Calculated properties

When Ti2Rh3Cu (P-3m1, No. 164) is calculated with PET-OMat-S (machine-learned potential), the lowest optical-branch frequency at the BZ center (negative for an imaginary mode) is 64.04 1/cm.
We ran r2SCAN+rVV10 on Cu-site Zn (ZnCu) in LaCuO3 (Imma, No. 74) (1-in-8 replacement) and found that its near-Fermi-level density of states (DOS, window half-width ≈ 0.4 eV) is 0.232 states/eV per atom.
We ran r2SCAN meta-GGA on Ag-site Ru (RuAg) in chalcopyrite silver aluminum sulfide (1-in-10 replacement) and found that its substitutional energy is 2.18 eV.
We ran r2SCAN meta-GGA on O-site Br (BrO) (site 3 of 3) in Ba5Ta4O15 (P-3m1, No. 164) (1-in-15 replacement) and found that its a is 6.023 Å, its cell length c is 12.12 Å, its mean distance between the dopant and the closest atom is 2.564 Å and its change in average atomic volume is 7.429 %.
We ran PBEsol+DMFT on Pd2AgSn (C2/m, No. 12) and found that its largest paramagnetic-state d-shell local moment at long times is 0.009 μ_B, its max. instantaneous d moment is 0.647 μ_B and its mass enhancement factor is 1.016.
We ran DFT (PBEsol) on CaY2O4 (Cmcm, No. 63) and found that its electron band mass is 0.81 mₑ.
When the (110) surface of TiFe2Rh (F-43m) (8.3 Å film) is calculated with vdW-DF (remark: doubtful), the theoretical bandgap is 0.00 eV.
We ran HSE06 hybrid DFT on Ba-site K (KBa) in BaRhIrSn2 (I-4m2, No. 119) (1-in-5 replacement) and found that its near-Fermi-level density of states (DOS, window half-width ≈ 0.4 eV) is 0.265 states/eV per atom.
When a (10-10) slab of Pt2NiAl4 (R-3m, No. 166) (3.6 Å slab) is calculated with vdW-DF3-opt2, the E_vac − EF is 4.35 eV.
When S-site Te (TeS) in chalcopyrite copper aluminum disulfide (1-in-16 replacement) is calculated with DFT (PBEsol), the substitutional energy is 1.57 eV.
We ran SevenNet-l3i5 (machine-learned potential) on C-site Si (SiC) (site 2 of 2) in Zr5NbC6 (C2/m, No. 12) (1-in-18 replacement) and found that its substitutional energy is 2.09 eV.
We ran HISS on BeCuS2 (P-4m2, No. 115) and found that its theoretical bandgap is 0.00 eV.
When Te-site Se (SeTe) in BeCu2SiTe4 (I-42m, No. 121) (1-in-16 replacement) is calculated with TPSSh, the theoretical largest eigenvalue gap in the neighborhood of the Fermi level is 0.711 eV and the theoretical electronic gap between occupied and empty levels is 0.711 eV.
We ran r2SCAN meta-GGA on a neutral B vacancy defect (VB) (site 1 of 3) in UWB4 (Cmmm, No. 65) (supercell of 24 atoms) (remark: doubtful) and found that its net spin magnetic moment per cell is 6.628 μ_B.
We ran HSE06 hybrid DFT on KScSe2 (R3m, No. 160) and found that its a is 3.978 Å, its cell length c is 23.05 Å, its ρ_calc is 3.818 g cm⁻³, its mean nearest-neighbour distance is 2.867 Å and its separation of the closest pair of atoms is 2.735 Å.
When Hf2Ti2VN5 (R-3m, No. 166) is calculated with HSE12, the near-Fermi-level density of states (DOS, window half-width ≈ 0.4 eV) is 0.344 states/eV per atom.
When Sr-site Na (NaSr) in SrAg2S2 (Fddd, No. 70) (1-in-6 replacement) is calculated with r2SCAN meta-GGA, the a is 8.634 Å, the lattice parameter b is 8.457 Å, the cell length c is 12.87 Å, the mean distance between the dopant and its 6 nearest neighbours is 3.018 Å and the change in average atomic volume is -1.610 %.
We ran r2SCAN+rVV10 on an isolated sheet of GeBiSbTe4 (Pm, No. 6) (1-layer slab) and found that its formation energy is -0.09 eV/atom.
When neutral Mg on the Th site (MgTh) in cubic Laves phase Mg2Th (24-atom supercell, Mg-rich conditions) is calculated with DFT (PBEsol), the formation energy E_f is 0.22 eV.
We ran r2SCAN+rVV10 on Ni5PdC2 (C2, No. 5) (remark: doubtful: it includes the strain energy of another functional's geometry) and found that its E_mix (ref. Ni3C and Pd3C, both R-3c) is 33.66 meV per atom.
When an isolated sheet of BaBi2F12 (P-1, No. 2) (2L) is calculated with PBEsol+D3(BJ), the electron affinity χ is 7.59 eV.
When BaIn2Sb (P4mm, No. 99) is calculated with r2SCAN+D4, the near-Fermi-level density of states (DOS, window half-width ≈ 0.4 eV) is 0.254 states/eV per atom.
We ran r2SCAN+SOC on the (110) surface of TaNbWRu (F-43m) (6.7 Å film) (remark: doubtful) and found that its near-Fermi-level density of states (DOS, window half-width ≈ 0.2 eV) is 0.910 states/eV per atom.
When Hf2MnNi9 (P4/mmm) is calculated with DFT (PBEsol), the a is 3.638 Å and the cell length c is 10.80 Å.